DFT results

| Formula | Functional | Cu-N bond length within the adsorbate [Å] | Longest C-N bond length within the adsorbate [Å] |
|---|---|---|---|
| Cu(CH3N(CH3)CH2C(CH3)O) adsorbed on Al-terminated θ-CuAl2(001) | rev-vdW-DF2 | 2.00 | 1.49 |